We ran LAK on titanium(IV) oxide (space group Fm-3m, cubic) (constrained to the ZrO<sub>2</sub> lattice) and found that its calculated minimum vertical band gap is 1.841 eV. As measured, unstrained TiO2 (anatase, I41/amd) has a smallest direct gap of 3.5 eV.

When ordered TlCl<sub>0.5</sub>I<sub>0.5</sub> (space group Amm2, orthorhombic) (under biaxial strain of -1.6% in the (001) plane) is calculated with HSE06@PBE, the calculated minimum vertical band gap is 2.114 eV.

When TaVSe<sub>5</sub> (space group Pm, monoclinic) is calculated with HSE03, the calculated minimum vertical band gap is 0.763 eV.

We ran GW (G0W0 from PBEsol) on ordered Sn<sub>0.5</sub>Ge<sub>0.5</sub>Se (space group Pmc2<sub>1</sub>, orthorhombic) (uniaxial [100] strain of -4.5%) and found that its calculated minimum vertical band gap is 1.308 eV.